Relaxed structures from a DFT study of one impact of a neutral 50 eV Ar atom on a rearranged form of amorphous Si3N4 with F and NH; on a line that passes 0.90 Å from H 0.7 Å above the top and 0.89 Å from N at the top

They can include metastable forms, forms that only their symmetry keeps from distorting, and reference structures, such as a clean host or a free molecule. Many lattices were held, and may come from another functional. Learned potentials proposed many of the starting structures, and made any amorphous part.

A slab after an impact (10 F, 35 H, 81 N and 62 Si atoms), relaxed in r2SCAN with the first 54 atoms held:
188
Lattice="-10.1355 10.8538 0 -11.3213 -10.8538 0 0 0 22.8" pbc="T T F"
H -9.133 -6.306 2
H -8.54 4.547 2
H -11.556 -6.593 2.169
H -15.703 2.331 2.18
H -4.975 2.331 2.18
H -10.963 4.261 2.169
H -18.052 -3.519 2.398
H -7.324 -3.519 2.398
H -15.069 -2.802 2.417
H -4.34 -2.802 2.417
H -17.973 2.948 2.589
H -7.245 2.948 2.589
H -15.792 -0.397 2.727
H -5.063 -0.397 2.727
H -16.229 4.859 2.786
H -5.5 4.859 2.786
Si -10.314 -6.276 2.898
Si -9.721 4.578 2.898
H -9.366 -2.286 3.009
H -8.773 8.568 3.009
H -11.715 -9.051 3.179
H -11.122 1.802 3.179
N -7.587 -3.935 3.282
N -6.995 6.919 3.282
N -13.239 -4.598 3.483
H -19.083 -0.472 3.474
H -8.355 -0.472 3.474
Si -16.265 1.868 3.478
Si -5.536 1.868 3.478
N -17.746 2.662 3.536
N -7.018 2.662 3.536
N -12.646 6.255 3.483
H -10.863 -1.938 3.608
N -15.983 0.144 3.553
N -5.254 0.144 3.553
H -12.725 0.884 3.606
H -1.996 0.884 3.606
H -10.27 8.916 3.608
N -10.362 -4.662 3.706
Si -14.621 -3.364 3.714
Si -3.893 -3.364 3.714
N -9.769 6.191 3.706
N -13.318 0.096 3.828
N -2.59 0.096 3.828
Si -6.53 -5.104 3.882
Si -9.091 -3.468 3.867
Si -5.938 5.75 3.882
Si -8.498 7.385 3.867
N -11.715 -2.3 4.019
N -11.122 8.554 4.019
N -10.128 -7.307 4.276
N -9.535 3.546 4.276
N -18.792 -0.411 4.433
N -8.064 -0.411 4.433
Si -11.818 -3.997 4.266
Si -11.224 6.856 4.265
Si -11.457 -8.429 4.515
N -15.896 -4.222 4.543
N -5.164 -4.225 4.549
Si -10.863 2.411 4.526
Si -14.773 0.469 4.648
Si -4.046 0.469 4.646
N -12.946 -7.5 4.743
N -12.349 3.351 4.747
Si -8.423 -7.435 4.808
Si -13.332 -5.802 4.814
N -14.244 -2.114 4.794
N -3.519 -2.114 4.794
Si -12.766 -1.194 4.811
Si -2.042 -1.194 4.802
N -15.077 2.168 4.778
N -4.351 2.169 4.774
Si -7.832 3.418 4.805
Si -12.737 5.049 4.817
N -7.429 -6.005 5.121
N -6.836 4.847 5.115
N -10.867 -9.74 5.589
N -8.939 -3.03 5.576
Si -18.576 -1.608 5.645
Si -7.849 -1.614 5.639
Si -19.279 0.79 5.605
Si -8.563 0.788 5.603
N -10.282 1.09 5.609
Si -13.866 3.035 5.638
Si -3.147 3.043 5.632
N -8.335 7.817 5.569
N -12.234 -4.854 5.727
N -11.64 6.001 5.729
N -14.727 -6.106 5.848
N -14.128 4.743 5.858
N -18.399 2.224 6.037
N -7.673 2.219 6.031
N -17.036 -2.135 6.101
N -6.308 -2.138 6.099
Si -15.357 -1.833 6.085
Si -4.628 -1.831 6.089
Si -15.572 -4.618 6.225
Si -4.834 -4.621 6.234
N -15.04 -0.135 6.262
N -4.323 -0.132 6.26
N -12.45 -0.489 6.418
N -1.743 -0.455 6.388
N -18.902 -0.351 6.816
N -8.195 -0.361 6.814
Si -6.72 5.057 6.842
Si -7.321 -5.792 6.853
Si -0.222 0.116 6.938
Si -10.934 0.067 7.01
N -13.258 2.129 7
N -2.556 2.146 7.004
N -14.884 -3.193 7.094
N -4.138 -3.186 7.105
Si -8.717 7.025 7.141
Si -9.337 -3.812 7.161
Si -13.716 0.434 7.177
Si -2.998 0.447 7.168
N -8.942 -5.537 7.348
N -16.972 -4.555 7.265
N -6.237 -4.556 7.271
N -8.339 5.302 7.338
Si -12.029 -5.179 7.375
Si -11.42 5.663 7.373
N -16.798 3.692 7.627
N -6.038 3.691 7.596
N -11.488 -6.815 7.712
Si -17.294 -2.859 7.717
Si -6.56 -2.86 7.715
Si -17.81 2.355 7.7
Si -7.058 2.363 7.681
N -10.877 4.032 7.71
N -10.942 -3.933 7.818
N -10.323 6.913 7.798
N -9.906 9.539 7.754
N -10.523 -1.334 7.921
Si -12.536 -8.181 8.031
Si -11.919 2.662 8.034
N -8.248 -2.847 8.198
N -7.667 7.995 8.19
N -11.589 -9.598 8.293
Si -9.864 -6.656 8.344
Si -18.108 -0.285 8.312
Si -7.329 -0.263 8.269
N -10.955 1.261 8.312
Si -9.253 4.194 8.346
N -13.434 -5.069 8.364
N -6.261 1.053 8.394
H -16.218 3.903 8.435
H -5.495 3.914 8.425
N -12.815 5.79 8.371
N -17.046 1.046 8.45
N -9.158 -8.223 8.603
Si -14.19 -3.579 8.61
N -8.527 2.639 8.61
Si -13.548 7.29 8.615
Si -10.768 8.337 8.631
N -16.834 -1.441 8.699
N -6.079 -1.436 8.68
Si -11.416 -2.565 8.753
N -3.476 0.147 8.799
N -14.233 0.16 8.799
H -13.448 -5.732 9.136
N -13.047 -2.463 9.142
Si -9.271 -1.65 9.073
N -12.371 8.401 9.149
Si -8.782 9.15 9.053
Si -15.897 -0.033 9.164
Si -5.143 -0.032 9.153
H -12.819 5.139 9.154
Si -10.139 -9.501 9.288
Si -9.498 1.36 9.302
F -13.293 -7.845 9.411
H -13.373 -1.529 9.395
H -2.572 -1.514 9.385
N -8.578 -0.12 9.444
F -12.688 3.005 9.406
N -19.4 -0.155 9.455
H -13.726 0.633 9.549
H -2.976 0.647 9.535
F -15.303 -3.734 9.749
F -9.981 -5.979 9.791
F -4.517 -3.711 9.764
F -9.386 4.872 9.788
N -10.352 -2.411 10.124
F -10.619 -9.039 10.731
F -15.927 0.126 10.749
F -5.193 0.132 10.736
H -10.145 -3.167 10.765
F -9.972 1.784 10.756

A free molecule (1 H and 1 N atoms, net moment 2 μB), relaxed in r2SCAN:
2
pbc="F F F"
N -0.055 0.34 -0.394
H 0.055 -0.34 0.394
